First-principles data

Mg4SSeTe2 (space group Imm2) was studied in DFT-LDA (remark: doubtful), where its mh* (harmonic average over directions) equals 0.605 m_0. Within DFT (PBE), CuCo4AlSe8 (space group F-43m) (remark: doubtful: the gap is so narrow that the bands may be inverted) is found to have a mh* (harmonic average over directions) of 3.810 m_0. BaSrTi2O6 (BST50) (space group P4/mmm) (ε_[001] = -0.5%, uniaxial) was studied in r²SCAN+D3(BJ) (remark: doubtful), where its mh* (harmonic average over directions) equals 1.183 m_0. Sn5ZnO6 (space group P4mm) was studied in DFT-LDA, where its mh* (harmonic average over directions) equals 1.250 m_0. Within SCAN, In2GaAlO6 (space group P-6m2) (remark: doubtful) is found to have a mh* (harmonic average over directions) of 1.991 m_0. Sc2InGaSe6 (space group R3) ((0001) biaxial strain, ε = -2%) was studied in DFT (PBE) (remark: doubtful: the gap is so narrow that the bands may be inverted), where its mh* (harmonic average over directions) equals 0.442 m_0. Within DFT (PBEsol), TiO2 (titanium dioxide) (space group P3221) (lattice parameters set to GeO2 values) (remark: doubtful) is found to have a mh* (harmonic average over directions) of 1.735 m_0. Experiment gives unstrained TiO2 (anatase, I41/amd) a hole mass of 0.8 m_e (298 K). HfSiO4 (hafnium silicate) (space group P2/c) (at a pressure of 8 GPa) was studied in DFT (PBEsol) (remark: doubtful), where its mh* (harmonic average over directions) equals 1.913 m_0. Ga4P2AsSb (space group Pmm2) (-2% biaxial strain in the (100) plane) was studied in DFT (PBE), where its mh* (harmonic average over directions) equals 0.108 m_0, its strain energy equals 8.951 meV per atom and its mean in-plane normal stress in the tension-positive convention equals -2.970 GPa. Within DFT (PBE), KLiSnN2 (space group P-4m2) is found to have a mh* (harmonic average over directions) of 1.940 m_0. Ga3AlPAs3 (space group Cm) (+2.4% equibiaxial strain in (010), other strain components zero) was studied in DFT (PBEsol), where its mh* (harmonic average over directions) equals 0.109 m_0, its strain energy equals 13.13 meV per atom and its mean in-plane normal stress in the tension-positive convention equals 3.906 GPa. YScGa2O6 (space group R3) (lattice parameters set to YScAl2O6 values) was studied in DFT-LDA, where its mh* (harmonic average over directions) equals 2.622 m_0. LiCdF3 (space group Pm-3m) was studied in DFT (PBEsol) (remark: doubtful), where its mh* (harmonic average over directions) equals 0.973 m_0. Within mBJ, SnSiO3 (space group Amm2) is found to have a mh* (harmonic average over directions) of 1.242 m_0. MgCdZn2S4 (space group P3m1) ((0001) biaxial strain, ε = -1.5%) was studied in DFT (PBEsol), where its mh* (harmonic average over directions) equals 0.520 m_0, its strain energy equals 3.641 meV per atom and its mean in-plane normal stress in the tension-positive convention equals -1.833 GPa. TiWO5 (space group I4mm) was studied in DFT (PBEsol) (remark: doubtful), where its mh* (harmonic average over directions) equals 1.421 m_0. Sr2AlTaO6 (strontium aluminum tantalate) (space group P4/mmm) (sheared by +2.4% between the [001] and [100] axes) was studied in revPBE (remark: doubtful), where its mh* (harmonic average over directions) equals 1.290 m_0. K6ZnSe4 (space group P63mc) was studied in DFT (r2SCAN), where its mh* (harmonic average over directions) equals 1.168 m_0. Within DFT (r2SCAN), B2NP (space group P3m1) is found to have a mh* (harmonic average over directions) of 0.311 m_0. Within DFT (PBEsol), Ga4AlAs5 (space group I-4) is found to have a mh* (harmonic average over directions) of 0.105 m_0. Within r²SCAN+rVV10, HfZrS3Se (space group P3m1) is found to have a mh* (harmonic average over directions) of 0.331 m_0, a G_VRH of 25.98 GPa, an isotropic Young's modulus in the Voigt–Reuss–Hill (VRH) scheme of 63.43 GPa, an elastic stiffness constant C11 of 142.0 GPa and an elastic stiffness constant C12 of 28.44 GPa. Within DFT (PBEsol), GaAlP2 (space group P3m1) is found to have a mh* (harmonic average over directions) of 0.322 m_0. A two-dimensional structure of Zr2S2SeTe was studied in DFT (PBE) (remark: doubtful: the gap is so narrow that the bands may be inverted), where its mh* (harmonic average over directions) equals 0.252 m_0. HgZnS2 (space group P63mc) (+1.5% uniaxial strain along [1-100]) was studied in DFT (PBE), where its mh* (harmonic average over directions) equals 0.148 m_0, its strain energy equals 0.865 meV per atom and its uniaxial stress (tension positive) equals 0.842 GPa. ZnLu2O4 (space group I4/mmm) (on the lattice of ZnLa2O4) was studied in DFT (PBEsol) (remark: doubtful: the gap is so narrow that the bands may be inverted), where its mh* (harmonic average over directions) equals 0.717 m_0. Within WC, AlNbC2 (space group P63mc) is found to have a mh* (harmonic average over directions) of 0.718 m_0. Within mBJ, polar orthorhombic zirconia ((100) biaxial strain, ε = +2%) is found to have a mh* (harmonic average over directions) of 2.056 m_0. Pb6SeTe5 (space group P-3m1) (ε_[11-20] = +2%, uniaxial) was studied in DFT (r2SCAN), where its mh* (harmonic average over directions) equals 0.130 m_0, its strain energy equals 2.054 meV per atom and its uniaxial stress (tension positive) equals 0.981 GPa. ScYAl2O6 (space group P4/mmm) was studied in DFT (r2SCAN), where its mh* (harmonic average over directions) equals 0.715 m_0. SrCaTi2O6 (space group P4/mmm) was studied in LAK (remark: doubtful), where its mh* (harmonic average over directions) equals 1.170 m_0. Sc2InGaO6 (space group R3) was studied in DFT (PBEsol), where its mh* (harmonic average over directions) equals 1.449 m_0. Within r²SCAN+rVV10, ZnSn3O4 (space group P4mm) is found to have a mh* (harmonic average over directions) of 0.812 m_0.